Crystal & Space group & Case & Method & Remark & Result \\
\hline
HfF$_4$ (bulk) & C2/c & etch reaction HfF4(s) + 4 Hhfac(g) → Hf(hfac)4(g) + 4 HF(g) & RPBE//r2SCAN+rVV10 & only r2SCAN+rVV10 has a lab check's verdict & overall reaction energy per atom removed 1.79 eV \\
(001)-oriented SrIrO$_3$/P4mm-PbZr$_{0.5}$Ti$_{0.5}$O$_3$/SrIrO$_3$ heterostructure with IrO$_2$-terminated electrodes under short-circuit boundary conditions & - & 17 cation planes thick, ending in PbO, ordered alloy, cubic perovskite SrIrO3 strained to fit the film, abrupt single-domain model, planes counted from the interface that the polarization points away from & r2SCAN+rVV10 & not checked against measurements & density of states at the Fermi level in cation plane 1 0.075 per eV per cation; density of states at the Fermi level in cation plane 2 0.014 per eV per cation; density of states at the Fermi level in cation plane 3 0.0021 per eV per cation; density of states at the Fermi level in cation plane 4 0.00038 per eV per cation; density of states at the Fermi level in cation plane 5 4.2e-05 per eV per cation; density of states at the Fermi level in cation plane 6 8.4e-06 per eV per cation \\
amorphous In-Ga oxide (In:Ga = 1:1) & - & O atom (neighbours Ga at 1.88 Å (which has 3 O), In at 2.12 Å (6 O), In at 2.17 Å (6 O); 3.1 Å from the defect) at an O vacancy (charge 0; the missing O was bonded to 1 In and 2 Ga; nearest metals Ga at 1.5 Å, Ga at 1.6 Å, In at 2.3 Å, In at 3.5 Å and Ga at 3.6 Å) & r2SCAN with half a core hole & such values missed their lab check; a learned potential made the glass; includes a lasting rearrangement of the glass & shift of the onset of the O K-edge absorption (relative to the same atom without the defect) -0.35 eV; shift of the centroid of the O K-edge absorption (relative to the same atom without the defect) -0.05 eV \\
tetragonal P42/nmc phase of Hf$_{0.5}$Zr$_{0.5}$O$_2$ with Al on 6.25% of the cation sublattice, 1.56% of O sites vacant for charge compensation and a further 3.12% vacant without compensation & - & zero pressure, one Hf$_{15}$Zr$_{15}$Al$_2$O$_{61}$ SQS & r2SCAN+rVV10 & - & volume per cation site 32.81 Å³ \\
(In, Ta):ZrO$_2$, antipolar orthorhombic Pbca, In/(all cations) = 12.5%, Ta/(all cations) = 12.5% & - & zero pressure, one Zr$_{24}$In$_4$Ta$_4$O$_{64}$ SQS & DFT-PBEsol & not checked against measurements & shortest edge of the pseudocubic cell 5.011 Å; middle edge of the pseudocubic cell 5.068 Å; longest edge of the pseudocubic cell 5.235 Å \\
in-plane O_Se + V_Se pair in a suspended 2H-WSe$_2$ monolayer & - & - & rev-vdW-DF2 & not checked against measurements & formation energy when neutral (from O2 gas and solid Se) 0.82 eV \\
fluorinated (10$\bar{1}$0) facet of wurtzite-phase ZnO carrying 11.9 F per square nanometre & - & ligand transfer F* + In(CH3)3 → CH3* + InF(CH3)2, which hands CH3 to a top Zn atom (originally bonded to 4 F and 1 O), surface area of 1.34 nm² per cell & rev-vdW-DF2//r2SCAN+rVV10 & not checked against measurements; the surface is metastable, as it has a lower form & adsorption energy before reaction (negative if bound) -0.75 eV; reaction energy (from the separated reactants to the separated products) 0.17 eV; reaction energy (from the separated reactants to the adsorbed products, before desorption) -1.20 eV; desorption energy of the gaseous product 1.37 eV; reaction energy (from the separated reactants to the separated products, in the surface's lowest form found) -0.06 eV \\
TaP & I4$_1$md & glide by [100] on the (010) slip plane, interlayer distance across the slip plane: 1.66 Å & DFT-r2SCAN & not checked against measurements & unstable stacking fault energy (relaxed only along the normal) 2766 mJ/m²; fraction of the slip at the energy's maximum (relaxed only along the normal) 0.5; greatest restoring stress (relaxed only along the normal) 28.99 GPa \\
e + GeH$_2$(CO) → H + GeH(CO)+ + 2e (dissociative ionization, gas phase) & - & - & CCSD(T)//ωB97X-D3(BJ) & not checked against measurements & thermochemical threshold energy at 0 K 10.43 eV \\
single Al adatom at a B-type step on Al(111) & - & - & RPBE & the same calculation in r2SCAN+rVV10 missed its lab check on metal adatoms & adsorption energy at the step's foot, from the free atom (negative if bound) -2.921 eV \\
amorphous Ta2O5 with 4.7 OH per nm² & - & reaction O-H* + HfCl4 → O-HfCl3* + HCl (first ligand exchange), 1.27 nm² cell & transition-state theory on rev-vdW-DF2//r2SCAN+rVV10 & r2SCAN+rVV10 missed its lab check on barriers; one patch of a glass that a learned potential made & log10 of the rate constant of crossing the barrier in s⁻¹ (from the adsorbed state, 100 °C) 5.4; log10 of the rate constant of crossing the barrier in s⁻¹ (from the adsorbed state, 200 °C) 7.2; log10 of the rate constant of crossing the barrier in s⁻¹ (from the adsorbed state, 300 °C) 8.3; log10 of the rate constant of crossing the barrier in s⁻¹ (from the adsorbed state, 400 °C) 9.1 \\
zircon-type HfSiO$_4$ & - & substitutional Al on the Hf site & DFT-HSE06 & the host's gap may be too narrow; not checked against measurements & transition level above valence band (+1/-1) 1.00 eV; transition level below conduction band (+1/-1) 6.21 eV \\
the reaction cyclo[C(CHCH2)CHCHCHCHCH]* + O* → cyclo[C(CHCH)CHCHCHCHCH]* + OH* on Mo(321) & - & - & rev-vdW-DF2 & - & C-H distance in the transition state (breaking bond) 1.57 Å; H-O distance in the transition state (forming bond) 1.23 Å; magnitude of the transition state's imaginary frequency (rigid slab) 1507 cm-1; net Bader charge on the adsorbate in the transition state -2.49 e; zero-point correction to the forward barrier -0.15 eV \\
*CH$_3$NH$_2$ → *CH$_2$NH$_2$ + *H on t-WSi$_2$(112) (tetragonal phase, Si-terminated) & - & - & harmonic transition-state theory on RPBE//rev-vdW-DF2 & - & log10 of the forward rate constant in s⁻¹ (200 °C) -2.8; log10 of the forward rate constant in s⁻¹ (300 °C) 0.0; log10 of the forward rate constant in s⁻¹ (400 °C) 2.0; log10 of the backward rate constant in s⁻¹ (300 °C, per site at unit coverages) 0.1; log10 of the reaction probability per collision from the gas (300 °C) -10.9 \\
porous organosilica glass (SiCOH) with Me/Si = 2/3 (simulation cell: Si$_{27}$C$_{18}$O$_{45}$H$_{54}$) & - & one HCl molecule, at the migration bottleneck of one glass model, centred 3.03 Å from the nearest atom before gas insertion, tightest contact 2.36 Å from guest H to host H & transition-state theory on r2SCAN+rVV10 & not checked against measurements; the glass is a bond-switching model; may hold only below about 10^5 Pa; the gas only turns or shifts at the saddle; the top is approximate, as no saddle converged; uncertain by an order of magnitude or more; a real film may be far more permeable & log10 of the permeability in mol/(m s Pa) (that cell's, dilute gas, 25 °C) -10.2 \\
amorphous InGaZnO_x (In/Ga/Zn molar ratio 1/1/2) & - & O atom (bonded to 2 In, 1 Ga and 1 Zn; to 2 In and 2 Zn without the defect; 3.55 Å from the defect) at interstitial H (charge -1; as a hydroxyl; nearest metals Zn at 2.4 Å, Zn at 2.5 Å, In at 2.7 Å, Zn at 2.8 Å and Zn at 3.3 Å) & DFT-r2SCAN & not checked against measurements; a learned potential made the glass; metals trap two of the electrons, and in HSE06 such forms are almost never as stable as charge +1; includes a lasting rearrangement of the glass; without the cell's charged background, about 0.2 eV higher per unit of positive charge; with the core hole its sign may differ & initial-state O 1s binding-energy shift (relative to its element's mean in the defect-free film) -0.20 eV; initial-state O 1s binding-energy shift (relative to the same atom without the defect) -0.07 eV \\
a-In-Zn-O (cation ratio In:Zn = 1:2) & - & In atom (bonded to 6 O; 2.73 Å from the defect) at interstitial H (charge -1; as a hydroxyl; nearest metals Zn at 2.5 Å, Zn at 2.5 Å, Zn at 2.6 Å, Zn at 2.6 Å and In at 2.7 Å) & HSE06 on r2SCAN geometries & such values missed their lab check, which had only other elements; a learned potential made the glass; it may ionize in a larger cell; metals trap two of the electrons, and in HSE06 such forms are almost never as stable as charge +1; the sign means little, as η is near 1 & quadrupole coupling C_Q of ¹¹⁵In -171 MHz \\
monoclinic HfO2 & P21/c & interstitial Ir, net spin 1 μB at charge 0 and 0 μB at charge -1, in a metastable form at charge -1 & DFT-r2SCAN & one charge is never the lowest (negative U); the host also self-traps holes; from an extrapolated curve; such barriers missed their lab check, and real ones can be far lower & classical capture barrier from the configuration-coordinate curves (hole capture at charge -1) 1.18 eV \\
molybdenum-doped tetragonal HfO$_2$ (P42/nmc), 12.5% of cation sites occupied by Mo, with compensating vacancies on 6.25% of cation sites & - & zero pressure, one Hf$_{26}$Mo$_4$O$_{64}$ SQS & DFT-HSE06 & not checked against measurements; the tetragonal cell is distorted, and is tetragonal only on average & shortest edge of the pseudocubic cell 5.053 Å; middle edge of the pseudocubic cell 5.076 Å; longest edge of the pseudocubic cell 5.288 Å \\
an O vacancy near the interface of amorphous La2O3 on amorphous SiO2 & - & 3.1 Å into the amorphous La2O3 from interface 1, total charge +1, reaction: H in the O vacancy → the vacancy + H on a nearby anion & HSE06 + transition-state theory with a kT/h prefactor & one path at one site in one model; a lower spin state wasn't relaxed; not checked against measurements & log10 of the zero-point-corrected forward rate per second (at 125 °C) -22.0; log10 of the zero-point-corrected forward rate per second (at 400 °C) -7.5 \\
pair of neutral S and K atoms in vacuum & - & pair energy minus the sum of the isolated-atom energies, lowest state found & scalar-relativistic ωB97M-V & not checked against measurements & interaction energy (0.15 Å apart) 10695.8 eV; interaction energy (0.2 Å apart) 6139.6 eV; interaction energy (0.25 Å apart) 3898.0 eV; interaction energy (0.3 Å apart) 2696.1 eV; interaction energy (0.35 Å apart) 1878.0 eV; interaction energy (0.4 Å apart) 1330.2 eV \\
amorphous Al$_2$O$_3$ sandwiched between TiN(001) electrodes with 5.2 additional O atoms/nm² & - & O atom (bonded to 3 Al at 1.75 to 1.97 Å; 5.5 Å into the amorphous Al2O3 from the electrode's outer plane) in a stack & r2SCAN ΔSCF & atoms' shifts narrowly missed their lab check; one small model of the interface; the stack has a lower, rebuilt form; the oxide's binding energies are probably too high & core-level O 1s binding energy (from the Fermi level, calibrated to one measured line) 531.55 eV \\
a-Al$_2$O$_3$ functionalized with OH at 7.2 groups/nm² & - & N atom (in C12H31N4W; bonded to C and W; one of 2 alike) of reacted W(NtBu)2(NMe2)2 (turned into C12H31N4W (with H from the slab, on O)), at a coverage of 0.45/nm² & HSE06 ΔSCF on r2SCAN+rVV10 geometries & not checked against measurements; one small patch, and a learned potential made the glass; the surface is metastable, as it has a lower form; other products may be lower & core-level N 1s binding-energy shift (relative to N bonded to C and W in gaseous W(NtBu)2(NMe2)2) 0.59 eV \\
the reaction Cu(P(CH3)3)(acac)* + O* → Cu(CH3C(O)CHC(CH2)O)(P(CH3)3)* + OH* on Cu(111) & - & acac: acetylacetonate & harmonic transition-state theory on rev-vdW-DF2 & this method missed its lab check on barriers & log10 of the forward rate constant in s⁻¹ (200 °C, per site at unit coverages) 8.8; log10 of the forward rate constant in s⁻¹ (300 °C, per site at unit coverages) 9.3; log10 of the forward rate constant in s⁻¹ (400 °C, per site at unit coverages) 9.7; log10 of the backward rate constant in s⁻¹ (300 °C, per site at unit coverages) 7.6 \\